DFT results

- bare Cu(100), aniline adsorbed, 1.01 nm² cell: r²SCAN+rVV10 adsorption energy of the intact molecule, negative when bound -1.43 eV